We ran r²SCAN on Ir2RuZn9 (No. 194) and found that its modulus of rigidity (G) is 55 GPa and its modulus of elasticity in tension is 147 GPa. When CuO3V (No. 161) is calculated with r2SCAN+U, the formation energy from the elements is -1.74 eV per atom. When F2Nb4O12Sr3 (No. 15) is calculated with r²SCAN, the net spin moment is 0.00 μB/atom. We ran r2SCAN+rVV10 on Bi5Te6 (No. 8) (no spin) and found that its formation energy from the elements is -0.17 eV per atom. We ran r²SCAN on Ag2O2S (No. 198) and found that its mean atomic volume is 15.4 A^3/atom. When CNb3Si3W2 (No. 193) is calculated with r²SCAN, the net spin moment is 0.00 μB/atom. We ran r²SCAN on a dilute Cu impurity in Os3Tc (No. 194) and found that its solution enthalpy ΔH_sol of copper is 1.08 eV, its enthalpy of dissolution per Cu atom at saturation is 1.08 eV, its Cu impurity relaxation volume Ω_rel is -1.6 Å^3 and its enthalpy of solution at saturation relative to that from the pure element is 0.00 eV. When Li2WO4 (lithium tungstate) (No. 227) is calculated with PBE0, the formation energy from the elements is -2.25 eV per atom. When Li2WO4 (trigonal, R-3) is measured, the formation enthalpy is -1604 kJ/mol.